Simulation summary

Q: What does r²SCAN give for CaRh3ZnSi (calcium rhodium zinc silicide) (space group No. 187)?
A: The ε2^inter(0.5 eV) is 46, the ε2^inter(0.75 eV) is 46, the ε2^inter(1 eV) is 45, the ε2^inter(1.25 eV) is 32, the ε2^inter(1.5 eV) is 19 and the ε2^inter(2 eV) is 13.

Task: estimate the r²SCAN+rVV10 result for Br4 O1 Rb6 (space group No. 167).
Answer: E_f -1.77 eV atom⁻¹

Task: estimate the r²SCAN result for silver metaphosphate (space group No. 14).
Answer: modulus of rigidity (G) 16.2 GPa, modulus of elasticity in tension 43.8 GPa, Poisson's ratio (μ) 0.35, theoretical density 4.72 g/cc, inverse volume compressibility 47.5 GPa and universal elastic anisotropy (AU) 0.59

Q: What does r²SCAN+rVV10 give for Cs3U2NpSe6 (cesium uranium neptunium selenide) (space group No. 12)?
A: The mean net atomic charge of Cs from Bader analysis is 0.77 e, the mean net atomic charge of U from Bader analysis is 1.84 e, the mean net atomic charge of Np from Bader analysis is 1.79 e and the mean net atomic charge of Se from Bader analysis is -1.29 e.

Q: What does r²SCAN shifted to the HSE06 gap give for Ag2PdF7 (space group C2/c)?
A: The refractive index n at 18° from [100] (λ = 589 nm) is 2.05, the refractive index at 589 nm at 14° to the c axis is 2.27 and the refractive index at 589 nm for light polarized along b is 2.52.

Task: estimate the r²SCAN+U result for RbPuF5 (rubidium plutonium fluoride) (space group No. 2).
Answer: magnitude of the spin contribution to the plutonium magnetic moment in the presence of SOC 3.36 μ_B and total spin magnetic moment with spin-orbit coupling 3.86 μB per formula unit

Q: What does r²SCAN give for BaAg2ZnGa intermetallic (space group No. 44)?
A: The Ga 4s electron count per atom (filled states) is 1.6, the Ga 4s-band center vs. EF (occupied states) is -5.82 eV, the Ga 4p electron count per atom (filled states) is 2.9 and the Ga 4p-band center vs. EF (occupied states) is -2.09 eV.

Task: estimate the r²SCAN result for MgNi4Ga8 intermetallic (space group No. 139).
Answer: worst-axis resistivity scaling figure of merit ρ0 × λ 17.6 ×10⁻¹⁶ Ω m²

Task: estimate the r²SCAN result for CaMg3Au2 (space group Pmc21).
Answer: E_f -0.58 eV atom⁻¹

Task: estimate the r²SCAN+rVV10 result for K1 Nb1 P1 Se5 (space group No. 12).
Answer: energy separation between the two highest valence bands 0.69 eV

Task: estimate the r²SCAN result for Ca3Cu (space group Pnma).
Answer: Fermi-level density of states 0.87 per eV per atom

Q: What does r²SCAN give for MnNiZn intermetallic (space group No. 44)?
A: The worst-axis resistivity scaling figure of merit ρ0 × λ is 14.2 ×10⁻¹⁶ Ω m² and the spin polarization of the current is 78 %.